Computed values

crystal & space group & system & theory & remark & effective mass of electrons [m0] & expt. \\
\hline
monoclinic Cu2HgSiSeS2Te & Cm & [001] axis strained uniaxially by +3% & GGA-PBEsol & doubtful: the gap is so narrow that the bands may be inverted & 0.10 & - \\
hexagonal RbScTe2 & P63/mmc & - & GGA-PBEsol & - & 0.59 & - \\
triclinic C14H12N2S4 & P-1 & - & LDA & doubtful & 2.40 & - \\
Hf2MoWO10 & Pm & +0.5% biaxial strain in the (001) plane & GGA-PBEsol & doubtful & 0.85 & - \\
orthorhombic POI3 & Pmn21 & - & PBEsol+D3(BJ) & doubtful & 1.62 & - \\
trigonal Sn2NiF6 & P-3 & FM & r²SCAN & - & 2.12 & - \\
skippenite (Bi2Se2Te) & R-3m & - & r²SCAN+D3(BJ) & - & 0.15 & - \\
monoclinic HfAl2F8 & C2/m & with the lattice vectors of HfGa2F8 & MGGAC & doubtful & 3.68 & - \\
orthorhombic Ca2HgO3 & Immm & - & TM & - & 0.30 & - \\
In2SnF4 & I4/mmm & - & LDA & doubtful: the gap is so narrow that the bands may be inverted & 0.25 & - \\
KInI3 & R3 & - & WC & - & 0.33 & - \\
SrAsH & R3m & -1.5% biaxial strain in the (0001) plane & r²SCAN & - & 0.37 & - \\
monoclinic CaGeAs2O8 & C2/m & - & GGA-PBEsol & - & 0.44 & - \\
Na2ZnSnSe4 & I-42m & - & MS-PBEl & doubtful & 0.23 & - \\
triclinic C4H4Cl2 & P-1 & at p = 1.5 GPa & rVV10 & - & 0.98 & - \\
tetragonal Tl2VI5Br & I4mm & - & r²SCAN & doubtful: the gap is so narrow that the bands may be inverted & 1.19 & - \\
monoclinic lead tetragermanate & C2 & [100] axis strained uniaxially by +2.4% & GGA-PBEsol & - & 1.41 & - \\
tetragonal P3Cl14Br & I4/m & uniaxially strained by -3% along [110], zero transverse strain & r²SCAN & - & 0.88 & - \\
rhombohedral B2PAs & R3m & - & HSE06 & - & 0.29 & - \\
chalcopyrite silver thioaluminate & - & - & GLLB-SC & - & 0.25 & - \\
triclinic Mg2CuAs2O8 & P-1 & - & r²SCAN & doubtful & 6.07 & - \\
orthorhombic indium(II) sulfide & Pnnm & uniaxially strained by +1.5% along [001], zero transverse strain & TASK & doubtful: a control may not isolate what it is meant to, or may not be quite as described & 0.78 & unstrained InS (orthorhombic, Pnnm): electron mass = 0.4 m_e \\
YbH4P2 & I41/amd & - & GGA-PBEsol & - & 0.45 & - \\
orthorhombic Mg2PtO4 & Cmmm & - & GGA-PBEsol & doubtful & 0.91 & - \\